crystal, space group, system, functional, remark, result
CS2, Cmce, at 1 gigapascals, HSE06+D3, doubtful: two programs disagree under rev-vdW-DF2, CBM effective mass 0.94 m0
SnPb2S3, P-3m1, -, DFT (r2SCAN), -, bulk elastic modulus 58 GPa
ordered Mg0.5Zn0.25Cd0.25O, C2/m, -, MACE-MPA-0 (machine-learned potential), -, softest optical mode frequency at q = 0 (negative if unstable) 110.4 1/cm
Na2MoOCl5, I4mm, -, hybrid DFT (HSE06), -, calculated density 2.107 g cm⁻³; ⟨dNN⟩ 2.341 Å; a-axis lattice constant 7.061 Å; c lattice constant 10.60 Å; average Na-site bond length (12 nearest neighbors) 3.663 Å